Compound; Space group; Case; Method; Remark; VBM depth below vacuum [eV]; experiment
NaHS; P21/m; (010) surface, 9.0 Å film; hybrid DFT (HSE06); -; 6.14; -
alpha-HGaO2; Pnma; (010) surface, film 7.4 angstroms in thickness; DFT (LDA); -; 6.99; -
tin(IV) oxide (SnO2); P42/nmc; (100) surface, film 10.8 angstroms in thickness; DFT (PBE); -; 6.66; SnO2 (P42/mnm): ionisation energy = 8.6 eV
Sb2Te3; -; sheet; DFT (PBE); -; 5.04; -
ordered Hg0.25Zn0.75S; Cm; (010) surface, film 5.8 angstroms in thickness; LAK; -; 6.36; -
orthorhombic magnesium silicon nitride; -; (010) surface, film 16.2 angstroms in thickness; SCAN; -; 5.73; -
ordered Sn0.5Si0.5O2; P-421m; (100) surface, film 6.8 angstroms in thickness; DFT (PBE); -; 7.66; -
zinc-blende tin monocarbide; -; (110) surface, H-capped slab of thickness 5.4 Å; HSE06@PBE; -; 5.15; -
calcium difluoride (CaF2); Fm-3m; (111) surface, film 15.9 angstroms in thickness; DFT (PBE); -; 8.05; CaF2 (Fm-3m): ionisation energy = 11.96 eV (printed as work function, Fermi energy plus half the gap)
zinc silicon nitride (ZnSiN2); P3m1; (11-20) surface, film 4.6 angstroms in thickness; PBEsol+D3(BJ); -; 5.65; -
tetradymite-type Bi2SeTe2; R-3m; sheet, 2 layers; RPBE+D3(BJ); -; 5.18; -
Ge3Sb6Se2STe9; -; two-dimensional (2D) nanosheet; DFT (LDA); doubtful; 5.15; -